Simulation summary

crystal	symmetry	case	theory	remark	harmonic frequency calculated in the 64-atom host supercell with one k-point [cm⁻¹]
diamond cubic elemental silicon	Fd-3m, No. 227	boron-gold pair (B_Si–Au_Si), charge 0, Cs but nearly C3v symmetry, local vibrational mode: the highest of 2	PBEsol at r²SCAN's lattice	the ground state's spin is unsure; another spin is lower in r2SCAN	649